r²SCAN run on a-InGaZnO (In:Ga:Zn = 2:1:1), O atom (bonded to 1 In and 2 Zn; 3.66 Å from the defect) at an O vacancy (charge +2; the missing O was bonded to 3 In and 1 Zn; nearest metals In at 2.2 Å, In at 2.6 Å, Zn at 2.7 Å, In at 2.7 Å and In at 3.3 Å) (remark: such values missed their lab check; a learned potential made the glass; includes a lasting rearrangement of the glass) finished: C_Q(¹⁷O) = 4.24 MHz, EFG asymmetry parameter η = 0.48